{"compound": "amorphous InGaZnO4 of low density (5.24 g/cm³)", "system": "O atom (bonded to 1 In, 2 Ga and 1 Zn at 1.87 to 2.37 Å), defect-free, quenched sample 6", "method": "r²SCAN", "remark": "such values missed their lab check; a learned potential made the glass; the sign means little, as η is near 1", "quadrupole coupling C_Q of ¹⁷O [MHz]": 2.71, "field-gradient asymmetry η": 0.97}
{"compound": "In-Ga-Zn oxide (amorphous, 1:1:4 metal atomic ratio)", "system": "O atom (bonded to 1 In, 1 Ga and 1 Zn; to 2 In, 1 Ga and 1 Zn without the defect; 2.28 Å from the defect) at an O vacancy (charge +2; the missing O was bonded to 1 In, 1 Ga and 2 Zn; nearest metals Zn at 1.7 Å, Zn at 2.1 Å, Ga at 2.3 Å, In at 2.7 Å and Zn at 3.1 Å)", "method": "HSE06 on r2SCAN geometries", "remark": "such values missed their lab check; a learned potential made the glass; the sign means little, as η is near 1", "quadrupole coupling C_Q of ¹⁷O [MHz]": 3.83}
{"compound": "amorphous In-Zn-O with In:Zn = 1:1", "system": "O atom (bonded to 3 In and 1 Zn at 1.92 to 2.20 Å), quenched structure 3, no defects", "method": "r²SCAN", "remark": "such values missed their lab check; a learned potential made the glass", "quadrupole coupling C_Q of ¹⁷O [MHz]": -1.18, "field-gradient asymmetry η": 0.70}
{"compound": "In-Ga-Zn oxide (amorphous, 4:2:3 metal atomic ratio)", "system": "O atom (bonded to 1 In, 1 Ga and 2 Zn at 1.91 to 2.33 Å), quenched structure 4, no defects", "method": "HSE06 on r2SCAN geometries", "remark": "such values missed their lab check; a learned potential made the glass; the sign means little, as η is near 1", "quadrupole coupling C_Q of ¹⁷O [MHz]": -2.38}